Simulation summary

## CaLaN4 (space group C2)
r2SCAN meta-GGA results
average volume of calcium atoms by Bader partitioning: 12.2 Å^3
average volume of lanthanum atoms by Bader partitioning: 19.4 Å^3
average volume of nitrogen atoms by Bader partitioning: 13.0 Å^3

## Cu2CsI3 (space group Cmcm)
r2SCAN+rVV10 results
average volume of cesium atoms by Bader partitioning: 40.1 Å^3
average volume of copper atoms by Bader partitioning: 15.0 Å^3
average volume of iodine atoms by Bader partitioning: 44.4 Å^3

## Ti3Mn2Pt (space group P4/mmm)
r2SCAN meta-GGA results
average volume of titanium atoms by Bader partitioning: 9.7 Å^3
average volume of manganese atoms by Bader partitioning: 16.3 Å^3
average volume of platinum atoms by Bader partitioning: 21.3 Å^3

## C12H7Br2N (space group P21)
r2SCAN+rVV10 results
average volume of carbon atoms by Bader partitioning: 10.2 Å^3
average volume of hydrogen atoms by Bader partitioning: 6.0 Å^3
average volume of nitrogen atoms by Bader partitioning: 14.0 Å^3
average volume of bromine atoms by Bader partitioning: 35.3 Å^3

## MnHg4Te5 (space group I-4)
r2SCAN+rVV10 results
average volume of mercury atoms by Bader partitioning: 29.7 Å^3
average volume of manganese atoms by Bader partitioning: 17.5 Å^3
average volume of tellurium atoms by Bader partitioning: 40.5 Å^3

## PbSc2NpO8 (space group Cmmm)
r2SCAN meta-GGA results
average volume of lead atoms by Bader partitioning: 13.9 Å^3
average volume of scandium atoms by Bader partitioning: 8.6 Å^3
average volume of neptunium atoms by Bader partitioning: 13.9 Å^3
average volume of oxygen atoms by Bader partitioning: 14.0 Å^3

## Au5PdCa8 (space group I-4)
r2SCAN meta-GGA results
average volume of calcium atoms by Bader partitioning: 15.0 Å^3
average volume of palladium atoms by Bader partitioning: 40.2 Å^3
average volume of gold atoms by Bader partitioning: 41.3 Å^3

## MnAg2Zn4 (space group Cmmm)
r2SCAN meta-GGA results
average volume of manganese atoms by Bader partitioning: 13.2 Å^3
average volume of silver atoms by Bader partitioning: 18.3 Å^3
average volume of zinc atoms by Bader partitioning: 14.3 Å^3

## Rh2TaSi (space group I4/mmm)
r2SCAN meta-GGA results
average volume of rhodium atoms by Bader partitioning: 15.6 Å^3
average volume of tantalum atoms by Bader partitioning: 12.4 Å^3
average volume of silicon atoms by Bader partitioning: 13.5 Å^3

## Rb8As2Se (space group Immm)
r2SCAN+rVV10 results
average volume of rubidium atoms by Bader partitioning: 31.0 Å^3
average volume of arsenic atoms by Bader partitioning: 57.8 Å^3
average volume of selenium atoms by Bader partitioning: 53.9 Å^3

## W3Nb2Ta4 (space group P-3m1)
r2SCAN meta-GGA results
average volume of tantalum atoms by Bader partitioning: 16.1 Å^3
average volume of niobium atoms by Bader partitioning: 15.5 Å^3
average volume of tungsten atoms by Bader partitioning: 19.6 Å^3

## CeOs4As12 (space group Im-3)
r2SCAN meta-GGA results
average volume of cerium atoms by Bader partitioning: 20.2 Å^3
average volume of osmium atoms by Bader partitioning: 18.1 Å^3
average volume of arsenic atoms by Bader partitioning: 18.4 Å^3

## Co4B2S6O25 (space group P-1)
r2SCAN+U results
average volume of cobalt atoms by Bader partitioning: 9.4 Å^3
average volume of boron atoms by Bader partitioning: 1.1 Å^3
average volume of sulfur atoms by Bader partitioning: 3.4 Å^3
average volume of oxygen atoms by Bader partitioning: 14.4 Å^3

## PuNpLi2N4 (space group I-4m2)
r2SCAN meta-GGA results
average volume of lithium atoms by Bader partitioning: 3.5 Å^3
average volume of neptunium atoms by Bader partitioning: 15.2 Å^3
average volume of plutonium atoms by Bader partitioning: 17.0 Å^3
average volume of nitrogen atoms by Bader partitioning: 16.2 Å^3

## AgNa2As (space group Cmcm)
r2SCAN meta-GGA results
average volume of sodium atoms by Bader partitioning: 10.4 Å^3
average volume of silver atoms by Bader partitioning: 28.9 Å^3
average volume of arsenic atoms by Bader partitioning: 41.1 Å^3

## AuAsTe4 (space group C2/m)
r2SCAN+rVV10 results
average volume of gold atoms by Bader partitioning: 22.7 Å^3
average volume of arsenic atoms by Bader partitioning: 21.3 Å^3
average volume of tellurium atoms by Bader partitioning: 28.8 Å^3